Q: What does HSE06@PBE give for ordered In0.25Ga0.75Se [Cm]?
A: The theoretical Eg^dir is 1.408 eV.

Task: estimate the HSE06@PBE result for Rb2SnF6 (rubidium hexafluorostannate) [P-3m1].
Answer: theoretical Eg^dir 7.773 eV

Task: estimate the PBE0@PBE result for PbZnS2 [Cm] ((010) in-plane biaxial strain of -0.75%).
Answer: theoretical Eg^dir 2.973 eV

Q: What does HSE06@PBE give for anhydrite II (calcium sulphate) (under uniaxial strain of +1.6% in the [100] direction)?
A: The theoretical Eg^dir is 8.571 eV.

Task: estimate the HSE06 result for Pb2SnTiO6 [R3m] ((0001) in-plane biaxial strain of +2%).
Answer: theoretical Eg^dir 3.869 eV

Q: What does PBEsol give for a two-dimensional crystal of InSbSeTe2 (constrained to the BiSbSeTe2 lattice)?
A: The theoretical Eg^dir is 0.615 eV.

Q: What does optB88-vdW give for B3Al2Sb5 [I-4m2] ((001) in-plane biaxial strain of +1%)?
A: The theoretical Eg^dir is 0.205 eV.

Q: What does HSE06@PBE give for ordered Mg0.5Zn0.5In2O4 [F-43m]?
A: The theoretical Eg^dir is 2.934 eV.

Q: What does LDA give for HfPtS4 [P2/m]?
A: The theoretical Eg^dir is 0.787 eV.

Task: estimate the HSE06 result for ordered Ga0.5Al0.5N [P3m1].
Answer: theoretical Eg^dir 3.851 eV

Q: What does LDA give for ordered W0.25Mo0.75S2 [Pmm2]?
A: The theoretical Eg^dir is 1.368 eV.

Q: What does HSEsol give for Pb3ZrHf2O9 [Pmm2] (constrained to the Pb3ZrTi2O9 lattice)?
A: The theoretical Eg^dir is 3.616 eV.

Task: estimate the GLLB-SC result for MgZrO3 (magnesium zirconate) [Cm] ((001) in-plane biaxial strain of -3.6%).
Answer: theoretical Eg^dir 5.497 eV

Q: What does GW (G0W0@PBE) give for ordered Ba0.5Sr0.5HfO3 [P4/mmm]?
A: The theoretical Eg^dir is 5.349 eV.

Task: estimate the PBE result for BaPbTiSnO6 [P42/mmc] (under uniaxial strain of -2.4% in the [001] direction).
Answer: theoretical Eg^dir 2.729 eV

Task: estimate the WC result for In4Al4NP7 [Cm] (on the lattice of Ga4Al4NP7) (remark: doubtful: the gap is so narrow that the bands may be crossed or inverted).
Answer: theoretical Eg^dir 0.049 eV

Task: estimate the HSE06@PBE result for Cs2SeBr6 (cesium hexabromoselenate) [Fm-3m].
Answer: theoretical Eg^dir 2.861 eV

Q: What does HSE06@PBE give for In3Ga2AlP6 [Cm] (under biaxial strain of +2.25% in the (001) plane, other dimensions fixed)?
A: The theoretical Eg^dir is 1.668 eV.

Task: estimate the HSE06@PBE result for ordered In0.5Ga0.25Al0.25N [P3m1] (pressurized to 9 GPa).
Answer: theoretical Eg^dir 1.784 eV

Measurements on unstrained Ga2Se3 (α, sphalerite, F-43m) find a smallest direct gap of 2.1 eV.
Task: estimate the PBEsol result for Ga2Se3 (digallium triselenide) [R-3c] (constrained to the Ga2S3 lattice).
Answer: theoretical Eg^dir 0.513 eV

Q: What does PBEsol0 give for ordered Hg0.5Zn0.5S0.5Se0.5 [R3m]?
A: The theoretical Eg^dir is 1.181 eV.

Q: What does HSE06@PBE give for ordered Rb0.5Li0.5PbCl3 [P4/mmm] (constrained to the CsLiPb2Cl6 lattice)?
A: The theoretical Eg^dir is 2.242 eV.

As measured, unstrained BaTiO3 (P4mm) has a smallest direct gap of 3.05 eV (298 K, optical absorption).
Task: estimate the HSEsol result for BaTiO3 [Amm2] (-3% biaxial strain in the (010) plane).
Answer: theoretical Eg^dir 4.115 eV

Task: estimate the LDA result for LaBiAl2O6 [I-42m] (uniaxial strain ∥ [100]: +1.5%, transverse dimensions constant).
Answer: theoretical Eg^dir 2.269 eV